Calculated properties

- rhombohedral LaAlO3 [R-3c]: DFT (PBE) (remark: doubtful: it includes the strain energy of another functional's geometry) structural energy difference relative to the I4/mcm form -0.54 meV atom⁻¹
- YAlO3 [R-3c]: SevenNet-0 (machine-learned potential) structural energy difference relative to the I4/mcm form -16.25 meV atom⁻¹
- AlTlF₄ [P4/mmm]: DFT (PBE) (remark: doubtful: it includes the strain energy of another functional's geometry) structural energy difference relative to the I4/mcm form 0.72 meV atom⁻¹
- cubic RuSrO₃: r2SCAN meta-GGA (remark: doubtful: it includes the strain energy of another functional's geometry) structural energy difference relative to the I4/mcm form 19.45 meV atom⁻¹